{"formula": "yttrium indium oxide", "sg": "R3c", "xc": "r²SCAN+rVV10", "remark": "doubtful: it includes the strain energy of another functional's geometry", "formation energy per atom [eV atom⁻¹]": -2.92}
{"formula": "Zr₂CSe MAX phase", "xc": "r²SCAN", "formation energy per atom [eV atom⁻¹]": -1.43}
{"formula": "HfZrSe₄", "sg": "P4̄m2", "xc": "PBE", "formation energy per atom [eV atom⁻¹]": -1.08}
{"formula": "GeIn₂S₂Te₂", "sg": "R3m", "xc": "LDA", "formation energy per atom [eV atom⁻¹]": -0.21}
{"formula": "InAlS3", "sg": "P63/mmc", "xc": "SevenNet-l3i5 (machine-learned potential)", "formation energy per atom [eV atom⁻¹]": -0.71}
{"formula": "AuInSe₂", "sg": "P3m1", "xc": "AM05", "formation energy per atom [eV atom⁻¹]": -0.23}
{"formula": "SrTi2SnO6", "sg": "P4/mmm", "xc": "SevenNet-l3i5 (machine-learned potential)", "formation energy per atom [eV atom⁻¹]": -2.66}
{"formula": "TiSn₂GeO₈", "sg": "P1̄", "xc": "BLYP", "remark": "doubtful: it includes the strain energy of another functional's geometry", "formation energy per atom [eV atom⁻¹]": -1.86}
{"formula": "ZnScGaC₂", "sg": "P4̄m2", "xc": "PBEsol", "formation energy per atom [eV atom⁻¹]": 0.55}
{"formula": "HfV₂N₃", "sg": "P3̄m1", "xc": "vdW-DF-cx", "remark": "doubtful: it includes the strain energy of another functional's geometry", "formation energy per atom [eV atom⁻¹]": -1.61}
{"formula": "Al2B2N3P", "sg": "Pmm2", "xc": "SCAN", "remark": "doubtful: it includes the strain energy of another functional's geometry", "formation energy per atom [eV atom⁻¹]": -0.54}
{"formula": "IrRhCo2", "sg": "R-3m", "xc": "PBE", "remark": "doubtful: it includes the strain energy of another functional's geometry", "formation energy per atom [eV atom⁻¹]": 0.08}
{"formula": "CdHgZn₂Se₄", "sg": "P3m1", "case": "ordered, space group P3m1, 30% unlike pairs", "xc": "RPBE+D3", "remark": "doubtful: it includes the strain energy of another functional's geometry", "formation energy per atom [eV atom⁻¹]": -0.48}
{"formula": "Ga₄Al₄P₃As₅", "sg": "Pm", "xc": "MACE-MPA-0 (machine-learned potential)", "formation energy per atom [eV atom⁻¹]": -0.46}
{"formula": "WSnTe₄", "sg": "P6̄m2", "xc": "SevenNet-l3i5 (machine-learned potential)", "remark": "doubtful: it includes the strain energy of another functional's geometry", "formation energy per atom [eV atom⁻¹]": 0.02}
{"formula": "VW₂N₃", "sg": "R32", "xc": "PBEsol", "remark": "doubtful: it includes the strain energy of another functional's geometry", "formation energy per atom [eV atom⁻¹]": -0.71}
{"formula": "MoSiC₂", "sg": "P3m1", "case": "ordered, space group P3m1, 12% unlike pairs", "xc": "PBE", "formation energy per atom [eV atom⁻¹]": 0.14}
{"formula": "copper indium oxide", "sg": "P4mm", "xc": "PBE+D4", "remark": "doubtful: it includes the strain energy of another functional's geometry", "formation energy per atom [eV atom⁻¹]": -0.72}
{"formula": "Cr2OSBr2", "sg": "Pmm2", "xc": "LDA", "formation energy per atom [eV atom⁻¹]": -1.14}
{"formula": "Hg2MoO4", "sg": "I4/mmm", "xc": "WC", "remark": "doubtful: it includes the strain energy of another functional's geometry", "formation energy per atom [eV atom⁻¹]": -1.10}
{"formula": "InGaS2", "sg": "P-6m2", "xc": "PBE+D3(BJ)", "formation energy per atom [eV atom⁻¹]": -0.64}
{"formula": "Ga₂TeSe", "sg": "Fmmm", "xc": "PET-OMAD-S (machine-learned potential)", "formation energy per atom [eV atom⁻¹]": -0.30}
{"formula": "Sn₃S₂Se₄", "sg": "P3̄m1", "xc": "rev-vdW-DF2", "formation energy per atom [eV atom⁻¹]": -0.39}
{"formula": "SiGe", "sg": "R3m", "xc": "rSCAN", "remark": "doubtful: it includes the strain energy of another functional's geometry", "formation energy per atom [eV atom⁻¹]": 0.02}
{"formula": "dinickel silicide", "sg": "Fm3̄m", "xc": "LDA", "formation energy per atom [eV atom⁻¹]": -0.45, "observed": "Ni2Si (anti-PbCl2 type, low-temperature form, Pnma): formation enthalpy -132 kJ/mol (298 K)"}
{"formula": "Mg₈SnSiGe₂", "sg": "I4/mmm", "xc": "LDA", "formation energy per atom [eV atom⁻¹]": -0.25}
{"formula": "CdHgZn₂S₄", "sg": "Cm", "xc": "PBE", "formation energy per atom [eV atom⁻¹]": -0.55}
{"formula": "cubic Ag2O", "sg": "Pn-3m", "xc": "PBE", "formation energy per atom [eV atom⁻¹]": -0.09, "observed": "formation enthalpy -31.1 kJ/mol (298.15 K)"}
{"formula": "Eu₂AgCuAs₂", "sg": "P6̄m2", "xc": "MACE-MPA-0 (machine-learned potential)", "formation energy per atom [eV atom⁻¹]": -0.79}
{"formula": "Al₄P₂AsSb", "sg": "Amm2", "xc": "PBE", "formation energy per atom [eV atom⁻¹]": -0.43}
{"formula": "Mn₂Co₃Ni₃", "sg": "Pmm2", "xc": "PBEsol", "formation energy per atom [eV atom⁻¹]": 0.00}
{"formula": "Al₃Ti₃C₄", "sg": "P3m1", "xc": "PBE", "remark": "doubtful: it includes the strain energy of another functional's geometry", "formation energy per atom [eV atom⁻¹]": -0.25}